First-principles data

Y- and V-codoped o-HfO2 (Pca2₁), Y at 6.25% and V at 6.25% of the cation sublattice, stress-free, one quasi-random Hf28Y2V2O64 cell, single domain, axis 1 the long one and 3 along the polarization as counted from fluorite by LDA (remark: not checked against measurements) → elastic constant C11 296 GPa, elastic constant C22 365 GPa, elastic constant C33 346 GPa, elastic constant C23 104 GPa, elastic constant C13 65 GPa, elastic constant C12 107 GPa
H/Si(100)-(2×1) (two H per dimer, one on each atom), one impact of a neutral 15 eV Ar atom, incident along the normal, on a line that passes 1.92 Å from Si 1.2 Å below the top and 0.14 Å from Si 2.5 Å below the top, slab at 0 K, depths below the host's highest atom, negative above it by r2SCAN molecular dynamics (remark: one trajectory, not a mean) → kinetic energy of the projectile (at 48.3 fs) 3.31 eV, kinetic energy of the projectile (at 63.7 fs) 0.22 eV, kinetic energy of the projectile (at 147.3 fs) 0.03 eV, kinetic energy of the projectile (at 272.7 fs) 0.14 eV, kinetic energy of the projectile (at 389.3 fs) 0.65 eV, kinetic energy of the projectile (at 457.5 fs) 0.72 eV
gas-phase protolysis Ru(Me-amd)2(CO)2 + HI → Ru(Me-amd)I(CO)2 + HMe-amd, HMe-amd: N,N'-dimethylacetamidine, Me-amd: N,N'-dimethylacetamidinate by ωB97M-V//ωB97X-D3(BJ) → Eckart tunneling factor at the highest transition state (100 °C) 1, Eckart tunneling factor at the highest transition state (200 °C) 1, Eckart tunneling factor at the highest transition state (300 °C) 1, Eckart tunneling factor at the highest transition state (400 °C) 1
amorphous oxide with a metal composition of In:Ga:Zn = 3:1:1, Zn atom (neighbours O at 1.90, 1.92 and 2.04 Å; H at 1.76 Å; nearest metal In at 3.03 Å; 1.71 Å from the defect) at an O vacancy holding one H (charge +1; as H on metal; the missing O was bonded to 2 In and 2 Zn; nearest metals Zn at 1.7 Å, Zn at 1.8 Å, In at 2.5 Å, In at 2.7 Å and Zn at 3.6 Å) by LAK ΔSCF on r2SCAN geometries (remark: not checked against measurements; a learned potential made the glass; without the cell's charged background, about 0.2 eV higher per unit of positive charge) → core-level Zn 2p binding-energy shift (relative to its element's mean in the defect-free film) 0.59 eV
EtSH adsorbed on hydroxylated α-Al2O3(0001), with 5.1 terminal OH and 5.1 bridging OH per nm², coverage 0.73 per nm², intact by rev-vdW-DF2//r2SCAN+rVV10 (remark: not checked against measurements) → adsorption energy (negative if bound) -0.60 eV
clean (10-10)-oriented GaN surface, surface Ga atom (bonded to 3 N, and to O of the adsorbate; 0.1 Å below the adsorbate-free surface's top heavy atom; one of 5 alike) beside reacted W(CO)6 (split into C6O5W (on Ga and N) and O (on Ga)), coverage 1.01 per nm² by r2SCAN+rVV10 (remark: other products may be lower) → shortest bond length Ga-N 1.84 Å, longest bond length Ga-N 1.92 Å, bond length Ga-O (to the adsorbate) 2.14 Å
protolytic cleavage of a ligand from AlCl3 by CH3C(O)OH yielding Al(CH3C(O)O)Cl2 and HCl in the gas phase by PW6B95-D3(BJ)//ωB97X-D3(BJ) → reaction enthalpy at 298 K -69.0 kJ/mol
aqueous ligand substitution [NbO(C6H5O2)(OH)2(H2O)] + C6H6O2 → [Nb(C6H4O2)(C6H5O2)(OH)2(H2O)] + H2O, ligand, in any protonation state: catecholate by r2SCAN-D4/SMD//B3LYP-D4 with 12 explicit outer waters (remark: not checked against measurements, and ωB97M-V/SMD's mean absolute error on binding constants is 2.5 log units) → log10 of the equilibrium constant at 25 °C 2.7
W2C in P-31m, Ta migration by the vacancy mechanism, on W's site, paired with a vacancy of W, rich limits set by the pure elements or spontaneous vacancies, ignoring other compounds by PBEsol on r2SCAN geometries (remark: the same calculation in r2SCAN missed its lab check; diffusion in real samples may be far faster) → activation energy of diffusion with equilibrium vacancies (W-rich) 4.96 eV, activation energy of diffusion with equilibrium vacancies (C-rich) 4.85 eV
wurtzite AlN, Y–N defect pair (Y(Al)–N(i)), charge +3, atom: Y with 6 N at 2.14 to 3.05 Å, part of the defect by r2SCAN ΔSCF (remark: such values missed their lab check, which had only other elements; an unsure alignment) → core-level Y 3d binding-energy shift (relative to Y on Al's site at charge 0) 1.93 eV, initial-state part of the Y 3d shift (relative to Y on Al's site at charge 0) 2.02 eV
one Ti atom replaced by Si 0.4 Å under the Si/Ti-terminated TiSi(210) surface, axes b < c < a by rev-vdW-DF2 (remark: this method missed its lab check on pure metals) → substitution energy (Si taken from solid Si, Ti returned to solid Ti) 2.02 eV, segregation energy (from the like site 5.1 Å deep, negative if this site is favored) -1.86 eV
monoclinic O2Zr, Al–vacancy defect pair (Al(Zr)–V(O)), charge +2, spin 1/2, on the O site with 3 Zr at a mean 2.09 Å, about C1 symmetry, nucleus: O with 1 Al at 1.86 Å and 1 Zr at 2.15 Å, with the most spin by r2SCAN on HSE06 geometries → quadrupole coupling eQVzz/h of ¹⁷O -11.4 MHz, net spin on the atom (in its Voronoi cell) 0.755 electrons
a-In-Zn-O (cation ratio In:Zn = 1:5), Zn atom (bonded to 4 O; 3.39 Å from the defect) at an O vacancy (charge 0; the missing O was bonded to 1 In and 3 Zn; nearest metals In at 2.1 Å, Zn at 2.2 Å, Zn at 2.5 Å, Zn at 2.7 Å and Zn at 3.1 Å) by r2SCAN (remark: such values missed their lab check; a learned potential made the glass; it may ionize in a larger cell; the sign means little, as η is near 1) → quadrupole coupling C_Q of ⁶⁷Zn 16.5 MHz, field-gradient asymmetry η 0.92
V_GaH_2 complex near the Al2O3/GaN(0001) interface, 0.8 Å into the GaN from interface 1, the Ga face, (0001), of GaN against Al2O3 by TASK (remark: one site in one model; a metastable level in HSE06; the same calculation in HSE06 missed its lab check) → transition level above valence band of GaN (0/-1) 0.47 eV
bixbyite In2O3, Au atom occupying an In lattice site, S6-symmetric In site, charge +2 by PBEsol (partly with r2SCAN force constants) + T-matrix (remark: not checked against measurements; the defect's scattering is probably a little low; a charged defect's resonance can depend on the cell's size) → lowest resonant phonon-scattering frequency (sharp or broad, from the scattering phase shifts) 3.6 THz
the reaction RuCl2(CO)3* + AlCl3* → RuCl(CO)3* + AlCl4* on Al/Ru-terminated RuAl(110) by RPBE//rev-vdW-DF2 (remark: this method puts whole depositions too far uphill) → reaction energy (each species adsorbed separately) -0.10 eV
shorted Hf0.5Zr0.5O2-based FeCAP (Pca21 phase, (111) orientation) with Ir(111) electrodes, 6 cation planes thick, ordered alloy, fcc Ir strained to fit the film, abrupt single-domain model, polarization counted from cubic fluorite, with 1/2 F added for each outermost cation at its top interface, polarized away from the top interface by r2SCAN+rVV10 (remark: the same calculation in HSE06 missed its lab check) → electron barrier (interface that the polarization points away from) 2.35 eV, electron barrier (interface that the polarization points toward) 2.33 eV, hole barrier (interface that the polarization points away from) 2.22 eV, hole barrier (interface that the polarization points toward) 2.25 eV
a-In-Ga-O (cation ratio In:Ga = 1:2), Ga atom (bonded to 5 O; 2.40 Å from the defect) at interstitial H (charge -1; as a hydroxyl; nearest metals Ga at 2.4 Å, Ga at 2.4 Å, Ga at 2.5 Å, In at 2.6 Å and Ga at 3.1 Å) by LAK on r2SCAN geometries (remark: such values missed their lab check; a learned potential made the glass; metals trap two of the electrons, and in HSE06 such forms are almost never as stable as charge +1; includes a lasting rearrangement of the glass; the sign means little, as η is near 1) → quadrupole coupling C_Q of ⁷¹Ga -17.2 MHz
free-standing (011) slab of monoclinic (P21/c) Hf0.5Zr0.5O2 with 8 cation layers, Hf and Zr in alternate planes, with 3 HCl taken up on each face per 38 Å² cell by LDA on r2SCAN+rVV10 geometries (remark: not checked against measurements; some molecules are loosely bound and turn easily; sensitive to the arrangement of H) → magnitude of the difference between its faces' vacuum levels 0.75 eV
MgO in Fm-3m, Zn on Mg's site, charge +1, spin 1/2, about D2h symmetry, nucleus: O with 6 Mg at 2.08 to 2.12 Å, 3.0 Å from the atom with the most spin, mean of 4 alike by r2SCAN on HSE06 geometries → quadrupole coupling eQVzz/h of ¹⁷O -0.38 MHz, net spin on the atom (in its Voronoi cell) 0.013 electrons
interstitial silver impurity in amorphous hydrogenated silicon-rich nitride (SiN:H, 13% H), mean over cells' lowest sites by DD-PBE0 on r2SCAN geometries (remark: not checked against measurements; the glass is a bond-switching model) → transition level above valence band (+1/-1) 2.00 eV
P diffusion along the Σ11 (113)[1-10] symmetric tilt grain boundary in fcc Cu by r2SCAN (remark: this method missed its lab check) → migration barrier of the pair of substitutional P and a vacancy on Cu sites (along [1-10]) 0.57 eV, migration barrier of the pair of substitutional P and a vacancy on Cu sites (along [33-2]) 0.80 eV, migration barrier of the P interstitial or interstitialcy (along [1-10]) 1.42 eV, migration barrier of the P interstitial or interstitialcy (along [33-2]) 1.61 eV
RhH(PF3)4(ads) → Rh(PF3)4(ads) + H(ads) on Rh(111) at a PF3 precoverage of 1.9 nm⁻², 1.57 nm² cell by harmonic transition-state theory on r2SCAN+rVV10//rev-vdW-DF2 (remark: the same calculation in rev-vdW-DF2 missed its lab check on clean surfaces' barriers; the slab's lower magnetic state isn't used; may be too fast, as any rise to the separated fragments isn't counted) → log10 of the forward rate constant in s⁻¹ (200 °C) 12.1, log10 of the forward rate constant in s⁻¹ (300 °C) 12.3, log10 of the forward rate constant in s⁻¹ (400 °C) 12.4, log10 of the reaction probability per collision from the gas (300 °C, if the layer doesn't block it) 0.0
NiSi in Pnma, No. 62, Hf randomly substituted for Si, 12.0 per 100 lattice sites, or 24% of the Si sites by PBEsol (remark: the lattice partly rebuilt itself on relaxing; a cell changed shape, which a film might not allow; not fully relaxed) → typical distance from Hf to the nearest Hf 3.19 Å, typical distance from Hf to the nearest Si 2.77 Å, typical distance from Hf to the nearest Ni 2.55 Å, typical distance from Si to the nearest Si 2.62 Å, typical distance from Si to the nearest Ni 2.26 Å, typical distance from Ni to the nearest Ni 2.47 Å